Computed values

formula & system & theory & remark & quadrupole coupling C_Q of ¹⁷O [MHz] & field-gradient asymmetry η \\
\hline
InGaZnO₄ with an amorphous structure & O atom (bonded to 2 In, 1 Ga and 1 Zn; 2.49 Å from the defect) at interstitial H (charge +1; as a hydroxyl; nearest metals Ga at 2.5 Å, In at 2.6 Å, In at 2.8 Å, Zn at 2.8 Å and Ga at 2.8 Å) & r2SCAN & such values missed their lab check; a learned potential made the glass; the sign means little, as η is near 1 & 2.95 & 0.91 \\